bilayer of GaSe-type GaInSe2 (Se-Ga-In-Se from the bottom) sliding from AbbA BccB to AbbA CaaC stacking, stacking listed bottom to top, anions in uppercase by r²SCAN+rVV10 (remark: not checked against measurements) → magnitude of the electrostatic potential step across a lone GaSe-type GaInSe2 layer on this lattice 0.255 V, change in electrostatic potential difference across the slab (vacuum above minus vacuum below) 21.6 mV, switchable 2D sheet polarization (half the size of the change in dipole per area normal to the plane) 0.095 pC/m, interlayer binding energy (in AbbA BccB stacking) 14.91 meV/Å², sliding barrier (out of AbbA BccB stacking) 17.35 meV per unit cell, sliding barrier per area (out of AbbA BccB stacking) 1.336 meV/Å²